formula & symmetry & method & shear modulus [GPa] & Young's modulus [GPa] \\
\hline
MgTa2O6 & P42/mnm & r²SCAN & 102 & 260 \\
LiTi2SiO2 & P63/mmc & r²SCAN & 96 & 237 \\
ScTa3C3 & Cmcm & GGA-PBEsol & 147 & 368 \\
Y8BiMn7O24 & P-1 & r²SCAN+U & 62 & 166 \\